First-principles data

At the HSE06 level, a vacant O site neighboring a substitutional Ga impurity at the Al site in sapphire (Al₂O₃) (in its lowest form at each charge) (remark: its two charges lie on unlike sites or axes; not checked against measurements) shows a Fermi level above E_V at which the stable charge state changes between +2 and 0, for a hydrostatic volume change of -1.5% of 3.165 eV, a Fermi level above E_V at which the stable charge state changes between +2 and 0, for a hydrostatic volume change of +1.5% of 3.288 eV, a thermodynamic transition level ε(+2/0) relative to the valence band maximum under -2% biaxial strain in the (001) plane of 3.023 eV, a thermodynamic transition level ε(+2/0) relative to the valence band maximum under +2% biaxial strain in the (001) plane of 3.221 eV, a (+2/0) charge transition level above the VBM at -1% strain under uniaxial stress along [100], most favorable defect orientation of 3.175 eV and a (+2/0) charge transition level above the VBM at +1% strain under uniaxial stress along [100], most favorable defect orientation of 3.209 eV.